HSE06 gives CsCu3Se2 (C2/m) a calculated energy gap of 1.2 eV.

HSE06 predicts that Ca2BaF6 (C2/c) has a calculated energy gap of 8.9 eV.

r2SCAN+U gives FeCrF6 (P21/c) a calculated energy gap of 2.6 eV.

r2SCAN+U+rVV10 gives V3O5F (Pmn21) a calculated energy gap of 0.0 eV.